Crystal  System  Functional  Remark  Mean bond length of O bound to 3 cations (at the surface) [Å]  Mean Bader charge of O bound to 3 cations (at the surface) [e]
a free-standing (101) film of 6 cation layers cut from rutile (P42/mnm) TiO2  2×1 cell, with 1 × (O replaced by 2 Cl) on each face per 50 Å² cell  r2SCAN+rVV10  not checked against measurements  1.99  -1.17